SiH₂CH₃ adsorbed on the Si-terminated (110) face of Mo₃Si after preadsorption of 3.7 N(CH₃)₂ species per nm², surface cell area 1.35 nm²; rev-vdW-DF2 (remark: the layer rearranges into a higher form than its reference, and a lower one may exist; the search may have missed a lower arrangement of the layer); shortest silicon-silicon bond from adsorbate to surface: 2.40 Å; shortest Si–Mo bond length between adsorbate and surface: 2.50 Å; shortest H–Mo bond length between adsorbate and surface: 1.79 Å; length of the C–H bond in the adsorbed state: 1.10 Å; length of the C–Si bond in the adsorbed state: 1.88 Å; d_max(Si-H) within the adsorbate: 1.77 Å
SiCl adsorbed on Ru/Si-terminated CsCl-type RuSi(110) precovered with 14.4 Si per nm², 0.97 nm² cell; rev-vdW-DF2 (remark: the surface itself rearranges; an adsorbed state may be short-lived); shortest silicon-silicon bond from adsorbate to surface: 2.27 Å; length of the Si–Cl bond in the adsorbed state: 2.08 Å